{"compound": "InGaZnO4 with an amorphous structure", "system": "O atom (bonded to 2 In and 2 Zn; 2.70 Å from the defect) at an O vacancy (charge 0; the missing O was bonded to 3 In and 1 Zn; nearest metals In at 1.7 Å, Zn at 1.7 Å, In at 2.3 Å, In at 2.6 Å and Ga at 3.6 Å)", "method": "LAK on r2SCAN geometries", "remark": "such values missed their lab check; a learned potential made the glass; the sign means little, as η is near 1", "quadrupole coupling C_Q of ¹⁷O [MHz]": 1.93}